Computed values

Ge₃O₅ (P2₁/c) was studied in r²SCAN, where its mass density equals 5.32 g cm⁻³, its energy above the convex hull of competing phases equals 162 meV per atom and its atomization energy per atom equals 4.77 eV/atom.
Within r²SCAN, Ta₃C₂ (R3̄m) is found to have a mass density of 14.81 g cm⁻³, an energy above the convex hull of competing phases of 3 meV per atom, an atomization energy per atom of 8.53 eV/atom and an electronic DOS g(E_F) of 0.24 per eV per atom.
Within r²SCAN, Hf₂Ta₄W₇ (R3̄m) is found to have a mass density of 16.88 g cm⁻³, an energy above the convex hull of competing phases of 64 meV per atom, an atomization energy per atom of 7.78 eV/atom and an electronic DOS g(E_F) of 0.62 per eV per atom.
Within r²SCAN, WRu₃B (Pm3̄m) is found to have a mass density of 12.76 g cm⁻³, an atomization energy per atom of 6.52 eV/atom and an electronic DOS g(E_F) of 0.616 per eV per atom.
In experiments on CuO (tenorite, C2/c), the density is 6.4 g/cm³. cupric oxide (C2/c) was studied in r2SCAN+U, where its mass density equals 6.81 g cm⁻³ and its energy above the convex hull of competing phases equals 78 meV per atom.
Bi₂CrMoO₆ (R3) was studied in r²SCAN, where its mass density equals 8.71 g cm⁻³, its energy above the convex hull of competing phases equals 190 meV per atom and its atomization energy per atom equals 4.71 eV/atom.
CoBe2 (I4/mmm) was studied in r²SCAN, where its mass density equals 5.13 g cm⁻³, its energy above the convex hull of competing phases equals 27 meV per atom, its atomization energy per atom equals 4.30 eV/atom and its electronic DOS g(E_F) equals 0.28 per eV per atom.
Within r²SCAN, HoMnFeSi₂ (Cccm) is found to have a mass density of 7.19 g cm⁻³, an energy above the convex hull of competing phases of 2 meV per atom and an electronic DOS g(E_F) of 0.28 per eV per atom.
Within r²SCAN, TaSi (Pnma) (spin-unpolarized) is found to have a mass density of 11.38 g cm⁻³, an atomization energy per atom of 6.74 eV/atom and an electronic DOS g(E_F) of 0.365 per eV per atom.
Within r²SCAN, Ca₃Fe₄Cu₂As₆ (C2/m) is found to have a mass density of 5.29 g cm⁻³, an atomization energy per atom of 3.89 eV/atom and an electronic DOS g(E_F) of 0.295 per eV per atom.
SrInRhO₄ (P2₁/m) was studied in r²SCAN, where its mass density equals 6.15 g cm⁻³, its energy above the convex hull of competing phases equals 38 meV per atom and its atomization energy per atom equals 4.88 eV/atom.
Experimentally, Mg2Ge2O4(O2) (ilmenite, R-3) has a density of 4.97 g/cm³. Mg2Ge2O4(O2) (Pmma) was studied in r²SCAN, where its mass density equals 3.49 g cm⁻³, its energy above the convex hull of competing phases equals 627 meV per atom and its atomization energy per atom equals 4.55 eV/atom.
In₃NbS₆ (Cm) was studied in r2SCAN+rVV10, where its mass density equals 4.47 g cm⁻³, its energy above the convex hull of competing phases equals 147 meV per atom and its atomization energy per atom equals 4.09 eV/atom.
MgCoPdO3 (R3m) was studied in r2SCAN+U, where its mass density equals 6.45 g cm⁻³, its energy above the convex hull of competing phases equals 131 meV per atom and its electronic DOS g(E_F) equals 0.08 per eV per atom.
Within r²SCAN, Mg2Ga2O3 (P-3m1) is found to have a mass density of 4.78 g cm⁻³, an energy above the convex hull of competing phases of 75 meV per atom, an atomization energy per atom of 4.66 eV/atom and an electronic DOS g(E_F) of 0.07 per eV per atom.
CaLa₃Mn₂TiNbO₁₂ (P1) was studied in r2SCAN+U, where its mass density equals 5.82 g cm⁻³ and its energy above the convex hull of competing phases equals 7 meV per atom.